{"compound": "Mo(110), with half a layer of O in threefold hollows (2×1)", "system": "C atom (bonded to 2 H, N and C) of intact adsorbed BuNH2, coverage 0.89 per nm²", "method": "r²SCAN+rVV10", "minimum C–H bond length [Å]": 1.09, "maximum C–H bond length [Å]": 1.10, "interatomic distance between bonded C and N atoms [Å]": 1.49, "d(C–C) [Å]": 1.51, "z coordinate relative to the highest non-hydrogen atom of the slab without adsorbate [Å]": 2.2}